{"compound": "Ir_1 on monolayer WS2", "method": "transition-state theory on r2SCAN+rVV10", "remark": "this method missed its lab check on barriers", "surface-diffusion hop rate per path, lowest-barrier direction, 25 °C [s⁻¹]": 1.3e-05, "surface-diffusion hop rate per path, lowest-barrier direction, 100 °C [s⁻¹]": 0.050, "surface-diffusion hop rate per path, lowest-barrier direction, 250 °C [s⁻¹]": 640, "surface-diffusion hop rate per path, lowest-barrier direction, 400 °C [s⁻¹]": 120000}
{"compound": "individual Cu adatom on Pt(111) in the presence of 0.25 ML of coadsorbed N", "method": "transition-state theory on RPBE with r2SCAN+rVV10's prefactor", "remark": "not checked against measurements; the added element's arrangement is assumed", "surface-diffusion hop rate per path, lowest-barrier direction, 25 °C [s⁻¹]": 1.9e+09, "surface-diffusion hop rate per path, lowest-barrier direction, 100 °C [s⁻¹]": 8.2e+09, "surface-diffusion hop rate per path, lowest-barrier direction, 250 °C [s⁻¹]": 4.4e+10, "surface-diffusion hop rate per path, lowest-barrier direction, 400 °C [s⁻¹]": 1.1e+11}
{"compound": "Si_1 on Mg(0001)", "method": "transition-state theory on RPBE with r2SCAN+rVV10's prefactor", "remark": "the same calculation in r2SCAN+rVV10 missed its lab check on barriers", "surface-diffusion hop rate per path, lowest-barrier direction, 25 °C [s⁻¹]": 1.9e+10, "surface-diffusion hop rate per path, lowest-barrier direction, 100 °C [s⁻¹]": 5.8e+10, "surface-diffusion hop rate per path, lowest-barrier direction, 250 °C [s⁻¹]": 2.1e+11}
{"compound": "isolated Ga adatom on the bare AlN(10-10) surface", "method": "transition-state theory on PBEsol with r2SCAN+rVV10's prefactor", "remark": "the same calculation in r2SCAN+rVV10 missed its lab check on barriers; only a scale, as the barrier is under 3 kT", "surface-diffusion hop rate per path, lowest-barrier direction, 250 °C [s⁻¹]": 1.8e+11, "surface-diffusion hop rate per path, lowest-barrier direction, 400 °C [s⁻¹]": 3.2e+11}
{"compound": "adsorbed Pb monomer on ML 1T-SnS2", "method": "transition-state theory on r2SCAN+rVV10", "remark": "this method missed its lab check on barriers; may depend on the cell and k-mesh", "surface-diffusion hop rate per path, lowest-barrier direction, 25 °C [s⁻¹]": 6.5e+07, "surface-diffusion hop rate per path, lowest-barrier direction, 100 °C [s⁻¹]": 5.5e+08, "surface-diffusion hop rate per path, lowest-barrier direction, 250 °C [s⁻¹]": 6.3e+09, "surface-diffusion hop rate per path, lowest-barrier direction, 400 °C [s⁻¹]": 2.4e+10}
{"compound": "individual Al adatom on Ti(0001) at +1.5% (tensile) in-plane biaxial strain", "method": "transition-state theory on RPBE with PBEsol's prefactor", "remark": "not checked against measurements; only a scale, as the barrier is under 3 kT", "surface-diffusion hop rate per path, lowest-barrier direction, 250 °C [s⁻¹]": 4.4e+11, "surface-diffusion hop rate per path, lowest-barrier direction, 400 °C [s⁻¹]": 7.4e+11}
{"compound": "N_1 on Nb(100)", "method": "transition-state theory on r2SCAN+rVV10", "remark": "this method missed its lab check on barriers; the program warned about an electronic state", "surface-diffusion hop rate per path, lowest-barrier direction, 25 °C [s⁻¹]": 2.4e-16, "surface-diffusion hop rate per path, lowest-barrier direction, 100 °C [s⁻¹]": 1.4e-10, "surface-diffusion hop rate per path, lowest-barrier direction, 250 °C [s⁻¹]": 0.00052, "surface-diffusion hop rate per path, lowest-barrier direction, 400 °C [s⁻¹]": 2.3}
{"compound": "adsorbed Sb monomer on ML 1T-PtSe2", "method": "transition-state theory on r2SCAN+rVV10", "remark": "this method missed its lab check on barriers; may depend on the cell and k-mesh; the prefactor is assumed, and may be tenfold off", "surface-diffusion hop rate per path, lowest-barrier direction, 25 °C [s⁻¹]": 1.5, "surface-diffusion hop rate per path, lowest-barrier direction, 100 °C [s⁻¹]": 630, "surface-diffusion hop rate per path, lowest-barrier direction, 250 °C [s⁻¹]": 690000, "surface-diffusion hop rate per path, lowest-barrier direction, 400 °C [s⁻¹]": 3.6e+07}